At the GGA-PBEsol level, ordered In<sub>0.25</sub>Ga<sub>0.75</sub>P<sub>0.75</sub>As<sub>0.25</sub> (R3m) shows a formation energy from the elements of -0.3 eV per atom.